Calculated properties

rev-vdW-DF2 run on otherwise H-covered Si(001)-2×1, band of the symmetric Si-H stretch of SiH3 bonded to Ge (one mode per cell) at the reacting site after the step Si2H6(g) → SiH3* + SiH3* (at the two atoms of one dimer (bare Si and bare Ge)), 2.4 nm² cell (remark: the product may have lower forms) finished: mean length of the bonds involved in the stretch = 1.496 Å
r²SCAN+rVV10 run on α-cristobalite SiO2(101) with 4.9 single silanols per nm², band of the Si-O stretch of O bonded to Hf and Si (mixed with the motion of the slab's own bonds; one mode per cell) at the reacting site after the step O-H* + Hf(MeCp)2Me(OMe) → O-Hf(MeCp)2(OMe)* + CH4, 1.6 nm² cell (remark: the product may have lower forms) finished: mean length of the bonds involved in the stretch = 1.596 Å, interatomic force constant along the bond axis, from the Cartesian Hessian = 28.7 eV/Å², fraction of the band's vibrational character from the assigned motion = 43 %